First-principles data

* BeBr2 [Ibam], +1.5% uniaxial strain along [001]: PBE+D3(BJ) energy relative to the unstrained cell 0.790 meV/atom, uniaxial stress, positive in tension 0.720 GPa